Simulation summary

Q: What does r2SCAN+rVV10 on rescaled rev-vdW-DF2 geometries give for subsurface Cl_i in TaSi2(10-12) (Si termination) (Cl areal density 1.0 nm⁻², energetically preferred site between 2.15 and 4.3 Å deep) (remark: the same calculation in rev-vdW-DF2 missed its lab check on pure metals; metastable, as a structure with a displaced host atom lies over 1 eV lower)?
A: The absorption energy E_abs of Cl referenced to HCl(g) − 1/2 H2(g) (negative when exothermic) is 7.28 eV.

Q: What does rev-vdW-DF2 give for subsurface P_i in Mo3Si(110) (Si termination) (1.5 P atoms/nm², lowest-energy site within 2.15 Å below the surface) (remark: this method missed its lab check on pure metals; a host atom moved far off its site; metastable, as a structure with a displaced host atom lies lower)?
A: The phosphorus absorption energy (gas reference: PH3 minus 3/2 H2, negative for exothermic uptake) is 1.54 eV and the energy relative to adsorbed P is 2.89 eV.

Task: estimate the RPBE on rescaled rev-vdW-DF2 geometries result for interstitial C in the subsurface of ferromagnetic Ni(111) (2.1 C atoms/nm², lowest-energy site within 2.15 Å below the surface) (remark: the same calculation in rev-vdW-DF2 missed its lab check on pure metals).
Answer: absorption energy (μ_C = E(CH4) − 2 E(H2), gas-phase references, exothermic negative) 1.88 eV and energy relative to adsorbed C -0.47 eV

Task: estimate the rev-vdW-DF2 result for subsurface interstitial P under the stepped Ir(211) surface (1.4 P atoms/nm², most stable site 2.15 to 4.3 Å deep) (remark: this method missed its lab check on pure metals; metastable, as a structure with a displaced host atom lies over 1 eV lower).
Answer: phosphorus absorption energy (gas reference: PH3 minus 3/2 H2, negative for exothermic uptake) 2.79 eV and energy relative to adsorbed P 5.60 eV

Task: estimate the r2SCAN+rVV10 on rescaled rev-vdW-DF2 geometries result for subsurface interstitial N under the Co/Si-terminated CoSi(100) surface (1.3 N atoms/nm², most stable site 2.15 to 4.3 Å deep) (remark: the same calculation in rev-vdW-DF2 missed its lab check on pure metals; the slab may have a lower magnetic state; the clean slab may be magnetic).
Answer: nitrogen absorption energy (gas reference: NH3 minus 3/2 H2, negative for exothermic uptake) 3.39 eV

Task: estimate the rev-vdW-DF2 result for subsurface F_i in ScSi(010) (Sc termination) (axis convention c < a < b, Γ_F = 1.7 nm⁻², preferred site between 2.15 and 4.3 Å deep) (remark: this method missed its lab check on pure metals).
Answer: absorption energy E_abs of F referenced to HF(g) − 1/2 H2(g) (negative when exothermic) -0.67 eV and energy relative to adsorbed F 1.64 eV

Task: estimate the BEEF-vdW on rescaled rev-vdW-DF2 geometries result for a subsurface S interstitial in CoSi2(110) (Co/Si termination) (1.2 S atoms/nm², lowest-energy site within 2.15 Å below the surface) (remark: the same calculation in rev-vdW-DF2 missed its lab check on pure metals; metastable, as a structure with a displaced host atom lies over 1 eV lower).
Answer: absorption energy E_abs (S from gaseous H2S minus H2, negative values exothermic) 3.04 eV and energy relative to adsorbed S 4.20 eV

Task: estimate the rev-vdW-DF2 result for subsurface boron occupying an interstitial position in Mo(111) (1.9 B atoms/nm², lowest-energy site within 2.15 Å below the surface) (remark: this method missed its lab check on pure metals; a host atom moved far off its site).
Answer: boron absorption energy (gas reference: BH3 minus 3/2 H2, negative for exothermic uptake) -0.31 eV and energy relative to adsorbed B 0.83 eV